DFT results

Q: What does HSE06 hybrid DFT give for CsKAg2TiTe4 (Pma2, orthorhombic)?
A: The computed band gap is 1.55 eV.

Task: estimate the r2SCAN meta-GGA result for a P-on-O substitution (next to 1 W) in ordered Mo0.5W0.5O3 (P4mm, tetragonal) (under +1.5% of biaxial strain in the (001) plane, 8.33% P) (remark: doubtful: the moment doesn't fit the electron count, so bands are partly filled on this k-mesh).
Answer: net spin moment of the cell 1.72 μB and largest spin moment on one atom 0.729 μB

Q: What does DFT (PBEsol) give for ordered Ga0.75Al0.25As(11-20) (P3m1, trigonal) (8.0 Å film)?
A: The electron affinity is 3.92 eV.

Q: What does r2SCAN meta-GGA give for Y2OTe2 (P-6m2, hexagonal) (remark: doubtful: it includes the strain energy of another functional's geometry)?
A: The formation energy is -2.15 eV/atom.